1. BaSrS3 [I41md]: HSE06 (remark: doubtful: it includes the strain energy of another functional's geometry) energy of mixing from Ba2S3 and Sr2S3 in the I41md structure 20.20 meV/atom